DFT results

bare tetragonal SrTiO3(001), SrO-ended, ordered monolayer of the amine C10H6F17N (R-NH2 → RNH2*, R = 1H,1H,2H,2H-perfluorodecyl), 2.2 molecules per nm², 2 per cell
functional: rev-vdW-DF2
remark: this kind of calculation missed its lab check
film thickness from the topmost atom of the uncoated substrate to the topmost atom of the monolayer, ignoring hydrogen: 10.1 Å